Within r²SCAN, Ba8SrAu4 (C2/m) is found to have a volume of 50.3 Å³/atom.

RbMg4Bi2As (P4/mmm) was studied in r2SCAN+rVV10 shifted to the HSE06 gap, where its refractive index at 589 nm (across c) equals 3.61 and its refractive index at 589 nm (along c) equals 3.55.

K8O3Br2 (C2/m) was studied in r2SCAN+rVV10, where its electrons per atom (filled shells, K 3p) equals 6.0, its band centre from the valence band top (filled shells, K 3p) equals -13.49 eV, its electrons per atom (filled shells, O 2p) equals 5.4, its band centre from the valence band top (filled shells, O 2p) equals -0.23 eV, its electrons per atom (filled shells, Br 4p) equals 5.7 and its band centre from the valence band top (filled shells, Br 4p) equals -3.67 eV.

Within r²SCAN, WPd7Pt4 (P-1) is found to have a field gradient Vzz (W) of -12.5 ×10²¹ V/m² and a field gradient's asymmetry (W) of 0.78.